a Mg$_2$CaSb$_2$(10$\bar{1}$2) slab (P$\bar{3}$m1, #164) was studied in r2SCAN, where its surface energy equals 0.62 J/m².
Within PBEsol+DMFT at 600 K with a fixed double counting, V3W3Si2 (Pmm2) (double counting: fixed, bands: pbesol, kelvin: 600) is found to have a magnetic ions' share of the states at the poorer edge of the gap by DMFT, taken as 0 if there is no gap or a wide band sets it of 0.00 %.
a Ru$_2$ThGe$_2$(105) slab (I4/mmm, #139) was studied in r2SCAN, where its work function equals 3.72 eV.
GaNi$_2$Y (Pmma, #51) was studied in r2SCAN, where its magnetic moment equals 0.00 μB per atom.
NiHfH$_3$ (Cmcm, #63) was studied in r2SCAN, where its shear modulus equals 76 GPa and its Young's modulus equals 198 GPa.
SnBeCu$_2$Te$_4$ (I$\bar{4}$2m, #121) was studied in r2SCAN, where its formation energy equals -0.23 eV per atom.
A (10$\bar{1}$4)-oriented surface of MnTiO$_3$ (manganese titanate) (R3c, #161) was studied in r2SCAN+U, where its surface energy equals 1.28 J/m².
Within r2SCAN, SnPd$_3$Sc (Cmcm, #63) is found to have a formation energy of -0.81 eV per atom.
a CuPd$_3$Ca$_2$(10$\bar{1}$1) slab (R$\bar{3}$m, #166) was studied in r2SCAN, where its work function equals 2.89 eV.
Within diffusion Monte Carlo on cohesion (with LDA's fixed nodes, against r2SCAN+rVV10), cubic antimony trioxide is found to have a correction by diffusion Monte Carlo to the cohesive energy of -0.13 eV per atom.
LiSiON (Pca2$_1$, #29) was studied in r2SCAN, where its density equals 2.76 g/cm³, its energy above competing phases equals -15 meV/atom and its cohesive energy equals 5.51 eV/atom.
Within r2SCAN+rVV10, LiCl·H$_2$O (Cmcm, #63) is found to have a density of 1.86 g/cm³, an energy above competing phases of -6 meV/atom and a cohesive energy of 3.61 eV/atom. When LiCl(H2O) (tetragonal) is measured, the density is 1.78 g/cm³.
Within r2SCAN, a MoZrN$_2$(011) slab (Pnma, #62) is found to have a work function of 2.68 eV.
Ge3Te4 (R-3m) was studied in r2SCAN+rVV10, where its shear modulus equals 7 GPa and its Young's modulus equals 19 GPa.
Within diffusion Monte Carlo on cohesion (with LDA's fixed nodes, against r2SCAN), BaSi(PO4)2 (C2/m) is found to have a correction by diffusion Monte Carlo to the cohesive energy of 0.04 eV per atom.
Within r2SCAN, RuLiRb$_2$H$_6$ (P$\bar{3}$m1, #164) is found to have a mass that the first step gives off as H2 of 0.88 %.
Mn$_4$Cu$_3$SrO$_{12}$ (Im$\bar{3}$, #204) was studied in r2SCAN+U, where its bulk modulus equals 213 GPa.
Within r2SCAN, CuFeO(PO4) (Pnma) (remark: not an altermagnet) is found to have a spin polarisation of a current along its best direction of 0.00 %, a largest altermagnetic splitting of 0.00 eV and a mean altermagnetic splitting of 0.000 eV.
Within r2SCAN, Ti$_2$YN (Cmmm, #65) is found to have a formation energy of -0.91 eV per atom.
Within PBEsol+DMFT at 600 K with a fixed double counting and no 4f levels on trivalent Ce, Ce3CoGe3 (cerium cobalt germanide) (Imm2, No. 44) is found to have a magnetic ions' share of the states at the poorer edge of the gap by DMFT, taken as 0 if there is no gap or a wide band sets it of 0.00 %.
Within HSE06, Ti$_2$Sc$_2$O$_7$ (Fd$\bar{3}$m, #227) is found to have a calculated band gap of 3.97 eV.
Within r2SCAN, Sr$_2$CaP$_2$O$_8$ (R$\bar{3}$m, #166) is found to have a magnetic moment of 0.00 μB per atom.
Within r2SCAN+U, Ni$_4$Bi$_3$LaO$_{12}$ (P1, #1) is found to have a volume of 11.8 Å³ per atom.
Within HSE06, 2H-barium nickelate is found to have a bulk modulus in HSE06 of 96.7 GPa, a shear modulus in HSE06 of 25 GPa and a Young's modulus in HSE06 of 69 GPa.